First-principles data

[r2SCAN+rVV10] Pa-3 PdSb2(111) on R-3m B6O(10-11), fit 2 (remark: this method failed a lab check: work of separation): work of interfacial separation = 2.48 J/m^2
[r2SCAN with hybrid band edges] GaN with an amorphous Sc0.7Nb0.3O1.8 overlayer (remark: a learned potential made the glass; this method failed a lab check: barrier for electrons): ΔEc (Sc0.7Nb0.3O1.8 relative to GaN) = 1.22 eV